[LAK ΔSCF on r²SCAN geometries] amorphous form of InGaZnO4, Ga atom (with a share of the trapped electrons; neighbours O at 1.89, 1.93 and 1.93 Å; nearest metal In at 2.64 Å; 3.13 Å from the defect) at interstitial H (charge -1; as a hydroxyl; nearest metals Ga at 2.4 Å, Zn at 2.6 Å, In at 2.8 Å, Ga at 3.1 Å and Zn at 3.3 Å) (remark: not checked against measurements; a learned potential made the glass; metals trap two of the electrons, and in HSE06 such forms are almost never as stable as charge +1; includes a lasting rearrangement of the glass; without the cell's charged background, about 0.2 eV higher per unit of positive charge): core-level Ga 2p binding-energy shift (relative to its element's mean in the defect-free film) = -0.20 eV